Computed values

According to r2SCAN+rVV10, Ba on In's site in zinc-blende InSb (space group F-43m) has a Bader charge on Ba for defect charge state q = +1 of 1.30 e.